{"formula": "orthorhombic AsO₅V (101)", "sg": "Pnma, orthorhombic", "case": "terminated by O over V, from the bulk band edges", "xc": "r2SCAN", "CBM depth below vacuum [eV]": 6.31}
{"formula": "YZrAs2", "sg": "R-3m", "case": "(0001) surface, ending in half a plane of Y over As", "xc": "r2SCAN", "change in distance of the outermost Y atoms from the slab midplane on relaxation [Å]": -0.35}
{"formula": "trigonal F₆InSbV", "sg": "P3, trigonal", "xc": "r²SCAN+U+rVV10", "monolayer thickness t (top to bottom atomic plane) [Å]": 3.52, "single-layer strain on separation from the parent crystal [%]": -1.2, "repeat distance per layer in the bulk [Å]": 4.90, "shortest interatomic distance between layers [Å]": 2.88}
{"formula": "PrCuAl3", "sg": "I4mm", "case": "(112) surface, ending in Cu over PrAl2", "xc": "r2SCAN", "vacuum work function [eV]": 3.83}